{"formula": "CoMnZn2", "sg": "I4/mmm, No. 139", "case": "(100) facet, 3.6 Å thin film", "xc": "PBEsol+SOC", "remark": "doubtful: it includes the strain energy of another functional's geometry", "surface formation energy [J/m²]": 1.81}
{"formula": "Ba2Bi2S5", "sg": "C2/m", "case": "(110) surface, 9.7 Å film", "xc": "SOGGA", "remark": "doubtful: it includes the strain energy of another functional's geometry", "surface formation energy [J/m²]": 0.40}